## N/CoSi2(111) (Si-Co-Si trilayer termination) at 12.8 N nm⁻², from the clean surface, 1.10 nm² surface cell
RPBE//r²SCAN+rVV10 results
remark: a rebuilt layer, which a real surface needn't reach
electron work function: 4.59 eV
modification-induced work function change, ΔΦ: -0.46 eV

## Mo3Si (Pm-3n), free-standing 1.41 nm thick (100) film, 11 atomic layers, both faces Mo/Si-terminated
PBEsol on rescaled r²SCAN geometries results
remark: this method missed its lab check on elements' work functions
Φ: 4.71 eV

## HfSi2 (#63), free-standing 0.47 nm thick (110) film, atomic layers: 8, termination: Si on both faces, as-cut spacing to next Si layer: 0.38 Å
r2SCAN results
remark: this method missed its lab check on elements' work functions
Φ: 4.93 eV

## TiSi2 (#63), free-standing 0.78 nm diameter [100] nanowire, Ti4Si8 per period, 12 atoms in total
r2SCAN results
remark: this method missed its lab check on elements' work functions; magnetic here, unlike the bulk, perhaps spuriously
Φ: 4.11 eV

## rhodium (100) surface with adsorbed AlCl, surface cell area 1.16 nm²
rev-vdW-DF2 results
eΦ at an adsorbate coverage of 10.3 per nm²: 5.38 eV
Δq_Bader per adsorbate (mean, negative for electron gain) at 10.3 nm⁻²: 1.16 e
eΦ at an adsorbate coverage of 11.2 per nm²: 6.17 eV
Δq_Bader per adsorbate (mean, negative for electron gain) at 11.2 nm⁻²: 1.21 e

## O/ZrN(100) with 19.1 O atoms nm⁻² adsorbed on the originally clean surface, 0.84 nm² surface cell
rev-vdW-DF2//r²SCAN+rVV10 results
remark: a rebuilt layer, which a real surface needn't reach; the slab may be too thin
electron work function: 5.05 eV
modification-induced work function change, ΔΦ: 2.33 eV

## single Sc atom on suspended single-layer 1T-TiS2 with one V_S in the top face, at its adsorption site for approach from above, sheet supercell of 47 atoms
r²SCAN+rVV10 results
Φ (atom side): 5.09 eV

## an adlayer of EtCp on Ir(100), 1.19 nm² cell
rev-vdW-DF2 results
remark: a forced packing, past saturation
eΦ at an adsorbate coverage of 4.2 per nm²: 3.71 eV
Δq_Bader per adsorbate (mean, negative for electron gain) at 4.2 nm⁻²: -0.27 e

## ZrAl3 (#139), free-standing 2.8 nm thick (001) film, D0₂₃ structure, symmetric Al-terminated slab of 19 layers, cut 2.14 Å above the next layer containing both Al and Zr
RPBE on rescaled r²SCAN geometries results
remark: this method missed its lab check on elements' work functions
Φ: 4.10 eV

## MoP (P-6m2), free-standing 3.02 nm thick (0001) film, 19 atomic layers, both faces Mo-terminated, with 5.5 O atoms/nm² adsorbed in an ordered layer on the top face
RPBE on rescaled r²SCAN geometries results
remark: this method missed its lab check on elements' work functions
work function Φ averaged over both faces: 4.28 eV

## an adlayer of Cp on Al-terminated Ni2Al3(10-11), 1.21 nm² cell
rev-vdW-DF2 results
eΦ at an adsorbate coverage of 0.8 per nm²: 3.84 eV
Δq_Bader per adsorbate (mean, negative for electron gain) at 0.8 nm⁻²: -1.93 e
eΦ at an adsorbate coverage of 1.7 per nm²: 3.89 eV
Δq_Bader per adsorbate (mean, negative for electron gain) at 1.7 nm⁻²: -1.89 e
eΦ at an adsorbate coverage of 2.5 per nm²: 3.76 eV
Δq_Bader per adsorbate (mean, negative for electron gain) at 2.5 nm⁻²: -1.55 e

## ruthenium (10-10) surface, bare before adsorption, with 4.4 × 10¹⁴ Br atoms/cm² adsorbed, 0.92 nm² surface cell
rev-vdW-DF2//r²SCAN+rVV10 results
remark: r2SCAN+rVV10 missed its lab check on level shifts; r2SCAN+rVV10's magnetism here may be an artefact
electron work function: 5.22 eV
modification-induced work function change, ΔΦ: 0.21 eV

## AlPt (#198), free-standing 1.22 nm thick (100) film, 10 atomic planes, top and bottom both Al/Pt-terminated, each 0.92 Å from the next Al/Pt layer inward as cut, ordered overlayer of 4.2 O adatoms per nm² on the upper surface
RPBE on rescaled r²SCAN geometries results
remark: this method missed its lab check on elements' work functions
work function Φ averaged over both faces: 4.73 eV

## Al3Ru2 (#139), free-standing 2.86 nm thick (001) film, 20 atomic layers thick, Al surface and Ru subsurface layers on each side, 1.26 Å apart before relaxation
PBEsol on rescaled r²SCAN geometries results
remark: this method missed its lab check on elements' work functions
Φ: 3.33 eV

## ScAl (Pm-3m), free-standing 1.07 nm thick (111) film, 11 atomic layers, both faces Al-terminated
RPBE on rescaled r²SCAN geometries results
remark: this method missed its lab check on elements' work functions
Φ: 4.42 eV

## W2N (#141), free-standing 0.38 nm thick (101) film, 6 layers of atoms, both sides ending in W and cut 0.94 Å out from the next N/W plane
r2SCAN results
remark: this method missed its lab check on elements' work functions
Φ: 4.26 eV

## Co (#225), free-standing 1.1 nm thick (110) film, 9-layer slab
RPBE on rescaled PBEsol geometries results
remark: this method missed its lab check on elements' work functions
Φ: 4.24 eV

## NbAs (#109), free-standing 2.95 nm thick (001) film, 20-atomic-layer slab, asymmetric termination, ordered F adsorption on the Nb-terminated top side at a coverage of 8.3 × 10¹⁴ atoms/cm²
r2SCAN results
remark: this method missed its lab check on elements' work functions
work function Φ averaged over both faces: 5.50 eV

## ZrSi2 (Cmcm), free-standing 3.22 nm thick (010) film, 21 atomic layers, both faces Si-terminated and cut 2.14 Å above the next Zr layer
RPBE on rescaled r²SCAN geometries results
remark: this method missed its lab check on elements' work functions
Φ: 5.17 eV

## an adlayer of atomic F on Al/Cu-terminated θ-CuAl2(101), 1.41 nm² cell
rev-vdW-DF2 results
remark: the surface itself rearranges; at best metastable in rev-vdW-DF2; may be far too high, as forms that rebuild the surface were set aside
eΦ at an adsorbate coverage of 12.8 per nm²: 5.85 eV
Δq_Bader per adsorbate (mean, negative for electron gain) at 12.8 nm⁻²: -0.91 e

## AlOs (#221), free-standing 1.05 nm thick (100) film, 7 atomic planes, top and bottom surfaces terminated by aluminum
PBEsol on rescaled r²SCAN geometries results
remark: this method missed its lab check on elements' work functions
Φ: 3.13 eV

## Al3Pt2 (#164), free-standing 0.97 nm diameter [0001] nanowire, Al14Pt10 per period, 24 atoms in total
r2SCAN results
remark: this method missed its lab check on elements' work functions
Φ: 4.67 eV

## Cu3Al (Pmmn), free-standing 0.84 nm thick (100) film, with the a axis shorter than b, 4 atomic layers
RPBE on rescaled r²SCAN geometries results
remark: this method missed its lab check on elements' work functions
Φ: 4.61 eV

## Ta2Si (#140), free-standing 0.73 nm thick (110) film, 7 atomic layers thick, Ta surface and Si subsurface layers on each side, 0.75 Å apart before relaxation
PBEsol on rescaled r²SCAN geometries results
remark: this method missed its lab check on elements' work functions
Φ: 4.10 eV